{"compound": "Ti2PdIrSiGe", "space_group": "Pm, #6", "system": "1 + 1 superlattice", "method": "DFT (r2SCAN)", "mean distance from Ir to its 4 nearest neighbours [Å]": 2.432, "mean distance from Pd to its 4 nearest neighbours [Å]": 2.469}